K₃Rb₃H₄Br₂ (C2, monoclinic); vdW-DF2; conduction-band effective mass: 0.66 m0
Ga₅Al₃Se₇S (P3m1, trigonal); N12; conduction-band effective mass: 0.24 m0
PbZn₃SSe₃ (Pmm2, orthorhombic), uniaxial [010] strain of +1.5%, laterally clamped; PBEsol; conduction-band effective mass: 0.28 m0
face-centered cubic Ar, +0.8% equibiaxial strain in (111); GLLB-SC; conduction-band effective mass: 0.65 m0; vs experiment: unstrained Ar (solid, Fm-3m): electron mass 0.5 m_e (from Wannier series of Xe impurity, impurity exciton spectra)
chlorothiazide (C₇H₆ClN₃O₄S₂) (P1, triclinic), +0.5% equibiaxial strain in (001); r2SCAN+D3(BJ) (remark: doubtful: the k-points may have missed a band edge, or a crossing of bands); conduction-band effective mass: 4.44 m0
ordered Mg₀.₅Hg₀.₅Te (Pmn2₁, orthorhombic), ε_[010] = -0.75%, uniaxial; vdW-DF2; conduction-band effective mass: 0.06 m0
Mg5HgSSe5 (R3); r²SCAN; conduction-band effective mass: 0.22 m0
chromium indium oxide (CrInO₄) (P3̄m1, trigonal), constrained to the MoInO₄ lattice; PBEsol (remark: doubtful); conduction-band effective mass: 3.00 m0